At the DFT-PBEsol level, a kink in the [-111]-oriented step on the (211) surface of tungsten [Im-3m, #229] (from the unreconstructed (15 5 8) vicinal surface, kink spacing 8.2 Å, terrace width 10.7 Å) shows an E_kink(unrelaxed) − E_kink(relaxed) of 107 meV and a broken-bond count per kink (kinked minus straight step, neighbour cut-off 3.28 Å) of 0.67.